When SiH3N(CH3)2 adsorbed on Si-terminated CoSi2(111) precovered with 3.4 acac per nm² (1.49 nm² cell, acac: acetylacetonate) is calculated with optB88-vdW//rev-vdW-DF2 (remark: the layer has a lower arrangement that the search missed; a rough estimate, and no saddle; the path's top lies elsewhere), the penetration barrier through the adlayer, relative to the gas-phase molecule is 0.75 eV.